DFT results

## initially bare TiN(100), then modified (added O: 11.2 per nm²), recoil ejection of O from the surface, kick along the outward normal to the O atom, which has 2 O-Ti bonds to the surface and is outermost, 0.71 nm² cell at 0 K, one trajectory after a recoil of 10.04 eV
r²SCAN molecular dynamics results
kinetic energy of the O along the normal (at 67.96 fs): 0.64 eV